{"compound": "TiTa3Si2", "space_group": "Fmm2", "system": "+0.5% (001) biaxial strain", "method": "PET-OMat-S (machine-learned potential)", "softest optical mode frequency at q = 0 (negative if unstable) [cm^-1]": 103.4}